Simulation summary

Q: What does GLLB-SC give for BN [P-6m2]?
A: The electron band mass is 0.82 m₀.

Task: estimate the PET-OMat-S (machine-learned potential) result for tetragonal Ni5PtCoFe7 [P4mm, tetragonal].
Answer: formation enthalpy -0.05 eV per atom